Simulation summary

W4Al4Bi3Sb [Imm2] | PET-OMat-S (machine-learned potential) | bulk modulus 130 GPa
ordered Mg₀.₂₅Cd₀.₅Zn₀.₂₅O [Amm2, No. 38] | r2SCAN+rVV10 | bulk modulus 114 GPa